[DFT (r2SCAN)] Sn4PdRh3 [No. 6]: N(E_F) with SOC = 0.42 per eV per atom
[DFT (r2SCAN)] Co3CrTa2 [No. 166]: N(E_F) with SOC = 0.83 per eV per atom, atomisation energy per atom including spin-orbit effects = 5.46 eV/atom